DFT results

[transition-state theory on ωB97M-V//r2SCAN+rVV10] amorphous HfO2 with 6.7 OH per nm², reaction O-H* + ZrCl4 → O-ZrCl3* + HCl at a full inhibitor layer of (dimethylamino)trimethylsilane (bound by SiMe3(NMe2) + H* → SiC3H9* + C2H7N; 2.5 per nm²), less one molecule per cell,, 1.19 nm² cell, gas at 10 Pa (remark: not checked against measurements; one patch of a glass that a learned potential made; with estimated vibrations): Arrhenius activation energy of the reaction from the adsorbed state at 250 °C = 1.04 eV, log10 of the rate constant from the adsorbed state in s⁻¹ at 250 °C = 3.0, log k_b (base 10, backward reaction, s⁻¹) at 250 °C = 8.6, log10 of the probability of reaction per gas-surface collision at 250 °C = 0.0
[transition-state theory on r2SCAN+rVV10] bare TiN(100) slab, reaction RuCpEt(CO)2 → Ru(C5H5)(CO)2* + Et* (RuCpEt(CO)2 = dicarbonyl(cyclopentadienyl)(ethyl)ruthenium) at a full inhibitor layer of bis(dimethylamino)dimethylsilane (bound by SiMe2(NMe2)2 → SiC4H12N* + C2H6N*; 1.1 per nm²), 10 Pa gas pressure, 1.78 nm² cell (remark: not checked against measurements; its electronic state is in doubt; other bonds change too; the inhibitors move aside, over an unknown barrier; with estimated vibrations): Arrhenius activation energy of the reaction from the adsorbed state at 250 °C = 1.51 eV, log10 of the attempt frequency for reaction from the adsorbed state in s⁻¹ at 250 °C = 14.8, log10 of the rate constant from the adsorbed state in s⁻¹ at 250 °C = 0.3, log k_b (base 10, backward reaction, s⁻¹) at 250 °C = 2.4, log10 of the site-normalised forward rate (s⁻¹) at 250 °C, reverse step neglected = -6.2
[transition-state theory on rev-vdW-DF2//r2SCAN+rVV10] clean W(110) surface, reaction [C6H6N]* + Hf(MeCp)2Me2 → Me* + [C6H6N]Hf(MeCp)2Me* (Hf(MeCp)2Me2 = dimethylbis(methylcyclopentadienyl)hafnium) at a full inhibitor layer of aniline (bound by aniline → C6H6N* + ½ H2; 2.7 per nm²), 10 Pa gas pressure, 1.48 nm² cell (remark: not checked against measurements; with estimated vibrations): Arrhenius activation energy of the reaction from the adsorbed state at 250 °C = 0.78 eV, log10 of the rate constant from the adsorbed state in s⁻¹ at 250 °C = 3.8, log k_b (base 10, backward reaction, s⁻¹) at 250 °C = 2.5, log10 of the site-normalised forward rate (s⁻¹) at 250 °C, reverse step neglected = -4.3
[transition-state theory on optB88-vdW//r2SCAN+rVV10] clean Pt(111) surface, reaction Hf(NMe2)4 → C8H23HfN4* + H* (by C-H scission; Hf(NMe2)4 = tetrakis(dimethylamido)hafnium) at a full inhibitor layer of butanal (bound by butanal → C4H7O* + ½ H2; 5.4 per nm²), 10 Pa gas pressure, 1.67 nm² cell (remark: not checked against measurements; an unconfirmed saddle; the inhibitors move aside, over an unknown barrier; the reference layer relaxed to a lower form; with estimated vibrations): Arrhenius activation energy of the reaction from the adsorbed state at 250 °C = 1.77 eV, log10 of the rate constant from the adsorbed state in s⁻¹ at 250 °C = -7.8, log10 of the probability of reaction per gas-surface collision at 250 °C = -20.2